CdCu2O3 (P3m1); PET-OMat-S (machine-learned potential); B0: 110 GPa
AlGaIn2Se6 (P-6m2); GGA-PBEsol; formation enthalpy: -0.46 eV per atom
GaHg (Aem2); GGA-PBEsol (remark: doubtful); mean density of states in a window of roughly ±0.2 eV centred on EF: 0.334 states/eV per atom
O8Si3Sn (Cmmm), +3.38% shear strain between [010] and [001]; GGA-PBEsol; reciprocal of the direction-averaged inverse hole effective mass: 1.333 m_e; strain-induced change in total energy: 3.893 meV atom⁻¹; τ_shear: 4.150 GPa